DFT results

r2SCAN meta-GGA predicts that a (100) thin film of Mn2AlSb (manganese aluminum antimonide) (~10 Å thick, indexed on the ordered crystal's axes, outermost Sb replaced by Bi) has a calculated energy band gap of 0.0 eV.
DFT (PBE) predicts that the (100) surface of GeHfO4 [Cmmm] (6.6 Å film) has a calculated energy band gap of 1.7 eV.
DFT-LDA predicts that trigonal Cu-Zr-Zn compound Cu3Zr2Zn [P-3m1] has a calculated energy band gap of 0.0 eV.
DFT (PBE) predicts that a (110) thin film of Mg-Ag-La compound MgAg2La (~10 Å thick, indexed on the ordered crystal's axes, outermost La replaced by Pb) has a calculated energy band gap of 0.0 eV.